Computed values

Compound  Case  Method  Remark  Result
hydroxylated monoclinic HfO2(-111), with 2.3 terminal OH and 2.3 bridging OH per nm²  Cl atom (in Cl2HHfO; bonded to Hf) of the adsorbed product of the step O-HfCl3* + H2O → O-HfCl2(OH)* + HCl (earlier: HfCl4 binds at O-H and loses Cl as HCl), coverage 0.76 per nm²  PBEsol ΔSCF on r²SCAN+rVV10 geometries  not checked against measurements; the product may have lower forms  chemical shift ΔE_b of the chlorine 2p3/2 binding energy relative to chlorine bonded to hafnium in HfCl4 vapour -2.25 eV
Si(100)-(2×1), with one OH and one H on each dimer, and every OH on the same side of the row  Cl atom (bonded to Ta; one of 5 alike) of intact adsorbed TaCl5, coverage 0.85 per nm²  PBEsol ΔSCF on r²SCAN+rVV10 geometries  not checked against measurements  Cl 2p3/2 XPS peak shift on the binding-energy scale (zero at Cl bonded to Ta in gas-phase TaCl5, with its heavy neighbor 2.27 Å away) -2.83 eV